DFT results

- CaMgPtGe2 (I-4m2): HSE06 computed band gap 0.0 eV
- Ba2Al2O5 (C2/m, no. 12): Hartree-Fock computed band gap 13.2 eV
- K2Mg2PAs (P4mm): HSE06 computed band gap 2.2 eV
- HgSnS2 (P4/mmm, no. 123): rVV10 computed band gap 0.0 eV
- Ti2Rh (I4/mmm, no. 139): GW (G0W0@PBEsol) computed band gap 0.0 eV; vs experiment: Ti2Rh (phase not stated): band gap = 0 eV (a metal, no gap)
- Bi2OTe2 (Cmc21): HSE06 computed band gap 1.2 eV
- Cs2Ag2Cd2Te3Se (C2, no. 5): LDA computed band gap 0.6 eV
- MgHfF6 (C2/m, no. 12): PBEsol computed band gap 7.6 eV